Computed values

Task: estimate the PBEsol on HSE06 geometries result for a nearest-neighbor V_O–As_Si pair in alpha-quartz SiO₂ [P3₂21, trigonal] (charge 0, spin 1/2, about C1 symmetry, nucleus: O with 2 Si at 1.62 Å, 1.62 Å from the atom with the most spin, the lower in isotropic coupling's size of 2 such).
Answer: isotropic ¹⁷O hyperfine coupling a -50.3 MHz, axial ¹⁷O hyperfine coupling b (A∥ = a + 2b) -8.87 MHz, quadrupole coupling eQVzz/h of ¹⁷O -4.94 MHz and net spin on the atom (in its Voronoi cell) 0.058 electrons

Task: estimate the PBEsol on HSE06 geometries result for a nearest-neighbor V_O–Ti_Hf pair in monoclinic HfO₂ (charge -1, spin 1/2, on the O site with 3 Hf at a mean 2.08 Å, about C1 symmetry, nucleus: O with 3 Hf at 2.10 to 2.18 Å and 1 Ti at 2.41 Å, 2.41 Å from the atom with the most spin).
Answer: isotropic ¹⁷O hyperfine coupling a -3.16 MHz, axial ¹⁷O hyperfine coupling b (A∥ = a + 2b) -0.74 MHz, quadrupole coupling eQVzz/h of ¹⁷O -0.84 MHz and net spin on the atom (in its Voronoi cell) 0.009 electrons

Task: estimate the DD-PBE0 on HSE06 geometries result for the Fe_Al defect in alpha-Al₂O₃ (charge +1, spin 1, about C1 symmetry, nucleus: O with 1 Fe at 1.87 Å and 3 Al at 1.88 to 2.03 Å, 1.87 Å from the atom with the most spin, the higher in isotropic coupling's size of 2 such).
Answer: isotropic ¹⁷O hyperfine coupling a -0.60 MHz, axial ¹⁷O hyperfine coupling b (A∥ = a + 2b) -5.26 MHz, quadrupole coupling eQVzz/h of ¹⁷O -5.00 MHz and net spin on the atom (in its Voronoi cell) -0.011 electrons